Calculated properties

Task: estimate the r2SCAN+D3(BJ)-ATM+SOC result for the (110) surface of Mo [Im-3m] (11.1 Å film).
Answer: density of states within about 0.2 eV of the Fermi level 0.729 states/eV per atom

Task: estimate the GGA-PBE result for Cd2HgZnTe4 [C2].
Answer: volume 34.6 Å³ per atom

Task: estimate the GGA-PBEsol result for an indium-for-mercury substitution in HgSO4 [Pmn21, #31] (25% In).
Answer: lattice constant b 4.873 Å, lattice constant c 4.909 Å, mean distance from the doped site to its 4 nearest neighbours 2.146 Å and change in volume per atom 3.273 %

Task: estimate the GGA-PBE result for the (010) face of MoGeSi [P21/m, #11] (3.4 Å film).
Answer: mean distance to the nearest neighbour 2.470 Å, distance between the film's outermost nuclei 1.968 Å and shortest distance between two atoms 2.376 Å

Q: What does PET-OMAD-S (machine-learned potential) give for ordered Sc0.5In0.5N [R-3m, #166] (remark: without LO-TO splitting)?
A: The top optical phonon is 569 cm⁻¹.

Task: estimate the DFT-LDA result for an atomically thin sheet of Hf3Se5S (remark: doubtful).
Answer: ionization potential 6.67 eV

Q: What does MACE-MPA-0 (machine-learned potential) give for a neutral Si vacancy in IrCoGeSi [P21] (32-atom cell, from the pure elements)?
A: The defect formation energy is 1.36 eV.

Q: What does PBE+D3 give for a neutral Na vacancy in Na2Li4InSb [R-3m] (32-atom cell, from the pure elements) (remark: doubtful: it includes the strain energy of another functional's geometry)?
A: The defect formation energy is 0.54 eV.

Task: estimate the GGA-PBE result for a neutral Ru vacancy (site 1 of 3) in Ru5Pt [P-6m2] (under +1.5% of biaxial strain in the (0001) plane, 24-atom cell, Ru-rich).
Answer: defect formation energy 2.25 eV

Task: estimate the GGA-PBEsol result for the (100) face of rammelsbergite (NiAs2) [Pnnm, #58] (11.7 Å film).
Answer: work function 4.78 eV

Task: estimate the GGA-PBE result for the (100) face of Ta2O5 [Cmmm, #65] (3.9 Å film).
Answer: ionization potential 6.76 eV

Q: What does GGA-PBE give for Zr3CN2 [P-3m1]?
A: The lattice constant a is 3.280 Å and the lattice constant c is 8.020 Å.

Q: What does PBE+D4 give for Li3Bi [P63/mmc]?
A: The calculated widest gap near the Fermi level is 0.332 eV and the calculated gap between filled and empty levels is 0.332 eV.
In the lab, Li3Bi (Fm-3m) shows a band gap of 0.7 eV (thermal gap).

Q: What does GGA-PBEsol give for a sulfur-for-nitrogen substitution (site 4 of 4) in α-Si3N4 (1 in 16) (remark: doubtful: it includes the strain energy of another functional's geometry)?
A: The substitution energy is 4.73 eV.

Q: What does GGA-PBE give for the (101) face of KInTe2 [I4/mcm, #140] (5.7 Å film)?
A: The calculated smallest direct gap is 1.894 eV.

Task: estimate the HSE06@PBE result for an atomically thin sheet of ZrSnN2Cl2 [C2/m, #12] (2 layers).
Answer: calculated smallest direct gap 2.816 eV

Q: What does PBE+D3 give for an atomically thin sheet of BaSnF4 [P4/nmm, #129] (2 layers)?
A: The cleavage energy is 0.21 J/m².

Q: What does DFT-LDA give for the (001) face of Sr2AuC [Cmcm, #63] (12.5 Å film) (remark: doubtful: it includes the strain energy of another functional's geometry)?
A: The surface energy is 0.66 J/m².

Q: What does GGA-PBEsol give for Ga3AlAs3Sb [Cm, #8] (remark: without LO-TO splitting)?
A: The top optical phonon is 341 cm⁻¹.

Task: estimate the GGA-PBEsol result for a neutral antimony vacancy defect in GaBAsSb [R3m, #160] (28-atom cell).
Answer: largest spin moment on one atom 0.041 μB

Q: What does GGA-PBEsol give for a neutral selenium vacancy defect in a sheet of HfSSe (36-atom cell) (remark: doubtful)?
A: The net spin moment of the cell is 0.470 μB and the largest spin moment on one atom is 0.028 μB.

Task: estimate the optB88-vdW result for the (001) surface of Ru2Rh [Cmcm] (8.5 Å film) (remark: doubtful: it includes the strain energy of another functional's geometry).
Answer: surface energy 2.66 J/m²

Task: estimate the GGA-PBEsol result for the (11-20) face of CoCuAl3 [P3m1, #156] (6.1 Å film).
Answer: density of states within about 0.2 eV of the Fermi level 0.559 states/eV per atom

Q: What does GGA-PBE give for neutral silicon on the iron site in La2FeCoSi2 [P-4m2, #115] (24-atom cell, from the pure elements)?
A: The defect formation energy is 0.70 eV.

Task: estimate the vdW-DF-cx result for Bi substituting for Sn in SnSiO4 [P21] (1 in 4).
Answer: net spin moment of the cell 1 μB and largest spin moment on one atom 0.221 μB

Task: estimate the GGA-PBEsol result for ordered In0.5Al0.5Sb [P3m1, #156].
Answer: volume 31.9 Å³ per atom

Task: estimate the MACE-MPA-0 (machine-learned potential) result for Au4Ag [R-3m].
Answer: energy of formation -0.02 eV per atom

Task: estimate the PBE+D3(BJ) result for an atomically thin sheet of α-Bi2Se3 (2 layers).
Answer: electron affinity 5.06 eV

Task: estimate the vdW-DF2 result for the (110) surface of TaReSi4 [C2/m] (9.0 Å film).
Answer: density of states within about 0.2 eV of the Fermi level 0.420 states/eV per atom

Task: estimate the r2SCAN meta-GGA result for CaCrO4 [I41/amd].
Answer: energy of formation -2.47 eV per atom
In experiments on CaCrO4 (I41/amd), the formation enthalpy is -1379 kJ/mol, or -2.382 eV/atom (298.15 K).

Task: estimate the SevenNet-l3i5 (machine-learned potential) result for NiPdPt4Ge3 [Pm, #6].
Answer: bulk modulus 162 GPa

Q: What does PBE+D3(BJ) give for Al4B4N4Sb3As [P-6m2, #187]?
A: The volume is 17.0 Å³ per atom.